InGa4P2As3 in R3m, -2.4% biaxial strain in the (0001) plane
functional: DFT-HSE06
calculated smallest direct gap: 1.536 eV
energy relative to the unstrained cell: 14.64 meV/atom
mean in-plane stress, positive in tension: -4.418 GPa

cubic Cs2LiTlCl6 (cesium lithium thallium chloride) in Fm-3m, +1% biaxial strain in the (001) plane
functional: DFT-r2SCAN
calculated smallest direct gap: 2.018 eV

tetragonal NaLiSe (sodium lithium selenide) in P4/nmm
functional: revPBE0
calculated smallest direct gap: 4.272 eV

orthorhombic boron trisulfide in Cmc2_1, +1% uniaxial strain along [100]
functional: HSE12s
calculated smallest direct gap: 3.179 eV